Calculated properties

Crystal; Symmetry; Theory; Result; expt.
CaNbO3; Imma; r2SCAN meta-GGA; "mass per unit volume 4.870 g/cm^3; average nearest-neighbor distance ⟨dNN⟩ 2.096 angstrom; lattice parameter along the a axis 5.619 angstrom; unit cell dimension b 7.840 angstrom; c-axis lattice parameter 5.604 angstrom; average distance from the Ca site to its 12 nearest neighbors 2.814 angstrom"; -
cubic ZnPtScMg; F-43m; r2SCAN meta-GGA; "mass per unit volume 8.078 g/cm^3; average nearest-neighbor distance ⟨dNN⟩ 2.803 angstrom; lattice parameter along the a axis 6.472 angstrom; average distance from the Zn site to its 8 nearest neighbors 2.803 angstrom"; -
Tl2Ga2AlAs5; R3m; r2SCAN meta-GGA; "mass per unit volume 6.124 g/cm^3; average nearest-neighbor distance ⟨dNN⟩ 2.500 angstrom; lattice parameter along the a axis 4.168 angstrom; c-axis lattice parameter 51.35 angstrom; average distance from the As site to its 4 nearest neighbors 2.561 angstrom"; -
hexagonal SnLaAg; P63/mmc; r2SCAN meta-GGA; "mass per unit volume 7.432 g/cm^3; average nearest-neighbor distance ⟨dNN⟩ 2.988 angstrom; lattice parameter along the a axis 4.779 angstrom; c-axis lattice parameter 8.256 angstrom; average distance from the Ag site to its 3 nearest neighbors 2.759 angstrom"; -
NiAgGaAl; F-43m; r2SCAN meta-GGA; "mass per unit volume 7.833 g/cm^3; average nearest-neighbor distance ⟨dNN⟩ 2.627 angstrom; lattice parameter along the a axis 6.066 angstrom; average distance from the Ag site to its 8 nearest neighbors 2.627 angstrom"; -
tetragonal W2MgCaO8; I-4; r2SCAN meta-GGA; "mass per unit volume 6.478 g/cm^3; average nearest-neighbor distance ⟨dNN⟩ 1.885 angstrom; lattice parameter along the a axis 5.115 angstrom; c-axis lattice parameter 10.97 angstrom; avg. distance from Ca to its 8 NNs 2.398 angstrom; avg. distance from Mg to its 8 NNs 2.321 angstrom"; -
triclinic Ba2B2S5; P1; r2SCAN meta-GGA; "mass per unit volume 2.946 g/cm^3; average nearest-neighbor distance ⟨dNN⟩ 2.105 angstrom; lattice parameter along the a axis 5.926 angstrom; unit cell dimension b 6.464 angstrom; c-axis lattice parameter 8.012 angstrom"; -
ZrTiTa10; C2/m; DFT (PBEsol); "mass per unit volume 15.09 g/cm^3; average nearest-neighbor distance ⟨dNN⟩ 2.828 angstrom; lattice parameter along the a axis 9.317 angstrom; unit cell dimension b 6.574 angstrom; c-axis lattice parameter 7.379 angstrom; β (conventional cell) 108.4 degrees"; -
monoclinic SnCdCu2SeS3; Cm; r2SCAN meta-GGA; "mass per unit volume 5.036 g/cm^3; average nearest-neighbor distance ⟨dNN⟩ 2.368 angstrom; lattice parameter along the a axis 7.983 angstrom; unit cell dimension b 7.986 angstrom; c-axis lattice parameter 6.790 angstrom; β (conventional cell) 125.7 degrees"; -
cubic In3MgO; Pm-3m; r2SCAN meta-GGA; "mass per unit volume 5.778 g/cm^3; average nearest-neighbor distance ⟨dNN⟩ 2.599 angstrom; lattice parameter along the a axis 4.800 angstrom; average distance from the In site to its 2 nearest neighbors 2.400 angstrom"; -
NiMgGe; P4/nmm; r2SCAN meta-GGA; "mass per unit volume 5.535 g/cm^3; average nearest-neighbor distance ⟨dNN⟩ 2.515 angstrom; lattice parameter along the a axis 3.921 angstrom; c-axis lattice parameter 6.075 angstrom; average distance from the Mg site to its 10 nearest neighbors 2.838 angstrom"; -
hexagonal NaCsSe; P-6m2; HSE06 hybrid DFT; "mass per unit volume 3.584 g/cm^3; average nearest-neighbor distance ⟨dNN⟩ 3.169 angstrom; lattice parameter along the a axis 4.895 angstrom; c-axis lattice parameter 5.244 angstrom; average distance from the Se site to its 3 nearest neighbors 2.826 angstrom"; -
monoclinic Ru2BaS4O2; C2; DFT (PBEsol); "mass per unit volume 4.675 g/cm^3; average nearest-neighbor distance ⟨dNN⟩ 2.165 angstrom; lattice parameter along the a axis 5.960 angstrom; unit cell dimension b 9.942 angstrom; c-axis lattice parameter 6.071 angstrom; β (conventional cell) 99.28 degrees"; -
rhombohedral Sn3ZrS7Se; R3m; r2SCAN meta-GGA; "mass per unit volume 4.278 g/cm^3; average nearest-neighbor distance ⟨dNN⟩ 2.593 angstrom; lattice parameter along the a axis 7.461 angstrom; c-axis lattice parameter 18.14 angstrom; average distance from the Zr site to its 6 nearest neighbors 2.595 angstrom"; -
orthorhombic PtIrW2; Cmmm; r2SCAN meta-GGA; "mass per unit volume 20.72 g/cm^3; average nearest-neighbor distance ⟨dNN⟩ 2.738 angstrom; lattice parameter along the a axis 5.476 angstrom; unit cell dimension b 8.069 angstrom; c-axis lattice parameter 2.739 angstrom; average distance from the Pt site to its 12 nearest neighbors 2.777 angstrom"; -
tetragonal Al4Ga3Ba; P4/mmm; r2SCAN meta-GGA; "mass per unit volume 4.488 g/cm^3; average nearest-neighbor distance ⟨dNN⟩ 2.749 angstrom; lattice parameter along the a axis 4.580 angstrom; c-axis lattice parameter 8.015 angstrom; average distance from the Ba site to its 16 nearest neighbors 3.496 angstrom"; -
tetragonal NiMgO2; P4/mmm; r2SCAN meta-GGA; "mass per unit volume 5.183 g/cm^3; average nearest-neighbor distance ⟨dNN⟩ 2.094 angstrom; lattice parameter along the a axis 2.966 angstrom; c-axis lattice parameter 4.187 angstrom; average distance from the Ni site to its 4 nearest neighbors 2.096 angstrom"; -
tetragonal VTi2Si2; P4/mbm; r2SCAN meta-GGA; "mass per unit volume 4.668 g/cm^3; average nearest-neighbor distance ⟨dNN⟩ 2.453 angstrom; lattice parameter along the a axis 6.447 angstrom; c-axis lattice parameter 3.472 angstrom; average distance from the V site to its 4 nearest neighbors 2.531 angstrom"; -
trigonal TiTaN2; P31m; DFT (PBEsol); "mass per unit volume 9.914 g/cm^3; average nearest-neighbor distance ⟨dNN⟩ 2.041 angstrom; lattice parameter along the a axis 5.113 angstrom; c-axis lattice parameter 5.700 angstrom; average distance from the Ti site to the atoms in its nearest-neighbour shell 2.087 angstrom"; -
hexagonal AlTaTiC; P-6m2; r2SCAN meta-GGA; "mass per unit volume 7.941 g/cm^3; average nearest-neighbor distance ⟨dNN⟩ 2.311 angstrom; lattice parameter along the a axis 3.056 angstrom; c-axis lattice parameter 13.85 angstrom; minimum nearest-neighbour distance for Al 2.855 angstrom"; -
cubic CaH2; Fm-3m; r2SCAN meta-GGA; "mass per unit volume 1.755 g/cm^3; average nearest-neighbor distance ⟨dNN⟩ 2.347 angstrom; lattice parameter along the a axis 5.421 angstrom; minimum nearest-neighbour distance for Ca 2.347 angstrom"; CaH2 (orthorhombic, Pnma): density = 1.9 g/cm³ (calculated from unit cell)
trigonal Ag2MgSrSi2; P-3m1; r2SCAN meta-GGA; "mass per unit volume 5.114 g/cm^3; average nearest-neighbor distance ⟨dNN⟩ 2.730 angstrom; lattice parameter along the a axis 4.396 angstrom; c-axis lattice parameter 7.446 angstrom; average distance from the Ag site to its 7 nearest neighbors 2.737 angstrom"; -
tetragonal Bi2InBaLi; I-4m2; r2SCAN meta-GGA; "mass per unit volume 7.007 g/cm^3; average nearest-neighbor distance ⟨dNN⟩ 3.144 angstrom; lattice parameter along the a axis 4.651 angstrom; c-axis lattice parameter 14.84 angstrom; average distance from the In site to its 8 nearest neighbors 3.139 angstrom"; -
orthorhombic GaAuZr2; Pmmm; DFT (PBEsol); "mass per unit volume 10.04 g/cm^3; average nearest-neighbor distance ⟨dNN⟩ 2.934 angstrom; lattice parameter along the a axis 3.114 angstrom; unit cell dimension b 4.021 angstrom; c-axis lattice parameter 5.930 angstrom; average distance from the Ga site to its 12 nearest neighbors 2.969 angstrom"; -
tetragonal CoLaBN; P4/nmm; r2SCAN meta-GGA; "mass per unit volume 7.245 g/cm^3; average nearest-neighbor distance ⟨dNN⟩ 1.909 angstrom; lattice parameter along the a axis 3.721 angstrom; c-axis lattice parameter 7.373 angstrom; average distance from the La site to its 5 nearest neighbors 2.620 angstrom"; -
trigonal BeBaSbH; P3m1; r2SCAN meta-GGA; "mass per unit volume 5.211 g/cm^3; average nearest-neighbor distance ⟨dNN⟩ 2.025 angstrom; lattice parameter along the a axis 4.368 angstrom; c-axis lattice parameter 5.190 angstrom; average distance from the Ba site to its 3 nearest neighbors 2.612 angstrom"; -
rhombohedral CuSrGe2; R-3m; r2SCAN meta-GGA; "mass per unit volume 5.827 g/cm^3; average nearest-neighbor distance ⟨dNN⟩ 2.665 angstrom; lattice parameter along the a axis 4.097 angstrom; c-axis lattice parameter 17.43 angstrom; average distance from the Cu site to its 6 nearest neighbors 2.501 angstrom"; -
Ta3Co2In3; P-62m; r2SCAN meta-GGA; "mass per unit volume 12.22 g/cm^3; average nearest-neighbor distance ⟨dNN⟩ 2.704 angstrom; lattice parameter along the a axis 7.188 angstrom; c-axis lattice parameter 3.053 angstrom; average distance from the Ta site to its 12 nearest neighbors 2.881 angstrom"; -
tetragonal MgCu2O4; I41/amd; r2SCAN meta-GGA; "mass per unit volume 4.547 g/cm^3; average nearest-neighbor distance ⟨dNN⟩ 1.845 angstrom; lattice parameter along the a axis 5.409 angstrom; c-axis lattice parameter 10.76 angstrom; average distance from the Mg site to its 4 nearest neighbors 1.977 angstrom"; -
trigonal Ag3FrS2; P-3m1; r2SCAN meta-GGA; "mass per unit volume 5.204 g/cm^3; average nearest-neighbor distance ⟨dNN⟩ 2.613 angstrom; lattice parameter along the a axis 5.929 angstrom; c-axis lattice parameter 6.402 angstrom; average distance from the Ag site to its 2 nearest neighbors 2.385 angstrom"; -
monoclinic WO2; C2/c; rVV10; "mass per unit volume 10.35 g/cm^3; average nearest-neighbor distance ⟨dNN⟩ 2.015 angstrom; lattice parameter along the a axis 5.686 angstrom; c-axis lattice parameter 4.806 angstrom; β (conventional cell) 117.9 degrees; average distance from the W site to its 2 nearest neighbors 2.015 angstrom"; WO2 (P21/c): density = 10.8 g/cm³
tetragonal TaTiGe; I4/mmm; r2SCAN meta-GGA; "mass per unit volume 9.803 g/cm^3; average nearest-neighbor distance ⟨dNN⟩ 2.635 angstrom; lattice parameter along the a axis 3.794 angstrom; c-axis lattice parameter 14.19 angstrom; average distance from the Ta site to its 8 nearest neighbors 2.729 angstrom"; -